With DFT-r2SCAN, we obtain for CaLuAlO4 (C2/m) a total magnetic moment per atom of 0.00 Bohr magnetons per atom.
Calculations on Na2MgH4 (#55) with DFT-r2SCAN yield a formation energy of -0.29 eV atom⁻¹.
With r²SCANh, we obtain for CaLu2O4 (#227) a theoretical E_g (direct) of 5.23 eV, a mass density of 7.22 g/cc and a formation energy ΔE_cp relative to the most competing phases of 37 meV atom⁻¹. As measured, CaLu2O4 (CaFe2O4 type, Pnma) has a density of 8.09 g/cm³ (single crystal, X-ray diffraction).
With DFT-HSE06, we obtain for Rb3IO5 (Cmcm) a total magnetic moment per atom of 0.00 Bohr magnetons per atom.
Calculations on Mn3FeCrS5 (#20) with r²SCAN+rVV10 yield a mass density of 3.56 g/cc, a formation energy ΔE_cp relative to the most competing phases of 107 meV atom⁻¹ and an energy of cohesion of 4.33 eV atom⁻¹.
With r²SCAN+U, we obtain for CrMoO3 (#148) a formation energy of -2.15 eV atom⁻¹.
With a fit to the RPA's screening (on r²SCAN's bands), we obtain for ZnAl2S4 (#227) a screening wavenumber of 1.31 Å⁻¹.
Calculations on KLiMgSe2 (#119) with r²SCAN+rVV10 yield a total magnetic moment per atom of 0.00 Bohr magnetons per atom.